LAK on r2SCAN geometries gives a Zn atom (bonded to 4 O at 1.89 to 2.03 Å) in a-InGaZnO4 (cooling rate 270 K/ps) (non-defective cell, melt-quench realization 8) (remark: such values missed their lab check; a learned potential made the glass) an electric quadrupole interaction constant C_Q(⁶⁷Zn) of 19.5 MHz.